r2SCAN meta-GGA run on BaAg2Ga6 (#71) finished: E_form = -0.2 eV/atom
r2SCAN meta-GGA run on Ag6S2F3 (#2) finished: E_form = -0.7 eV/atom
r2SCAN+U run on AgMnCrCl6 (#163) finished: E_form = -1.3 eV/atom
r2SCAN meta-GGA run on Ba3MgPu2O9 (P-3m1) finished: E_form = -3.1 eV/atom
r2SCAN meta-GGA run on Mg2Pt9Au (#123) finished: E_form = -0.4 eV/atom
r2SCAN+U run on K3CaPu2O6 (#12) finished: E_form = -2.8 eV/atom
r2SCAN meta-GGA run on Li3Np3TiS8 (R-3m) finished: E_form = -1.8 eV/atom
r2SCAN+rVV10 run on PbO (#39) finished: E_form = -1.2 eV/atom; vs expt.: PbO (phase not stated): formation enthalpy -219 kJ/mol (298 K)
r2SCAN meta-GGA run on Mo3Cr4 (I4/mmm) finished: E_form = 0.2 eV/atom
r2SCAN meta-GGA run on Ti5Rh6Sn (#71) finished: E_form = -0.8 eV/atom
r2SCAN meta-GGA run on Ba3In8Ga3 (#12) finished: E_form = -0.4 eV/atom
r2SCAN+rVV10 run on Sb(N3)3 (#2) finished: E_form = 0.6 eV/atom
r2SCAN meta-GGA run on TiTaNiPt (P4mm) finished: E_form = -0.5 eV/atom
r2SCAN+rVV10 run on C7H5Cl2O2Re (P21/m) finished: E_form = -0.3 eV/atom
r2SCAN+U run on RaCr(PO4)2 (#12) finished: E_form = -2.7 eV/atom
r2SCAN meta-GGA run on BiSc6Se3 (#11) finished: E_form = -1.2 eV/atom